First-principles data

## tungsten hemiboride (I4/m)
r²SCAN results
crystal density: 17.07 g/cm³
energy above the convex hull of competing phases: -14 meV/atom
experiment: W2B (tetragonal, I4/mcm): density = 17.09 g/cm³ (theoretical (X-ray) density)

## Cs2TeO3 (P-3)
r²SCAN+rVV10 results
net magnetization: 0.00 μ_B/atom

## Ca2IrH6 (Fm-3m)
HSE results
crystal density: 4.87 g/cm³

## Ti2ZrS6 (R-3)
HSE results
calculated smallest direct gap: 1.57 eV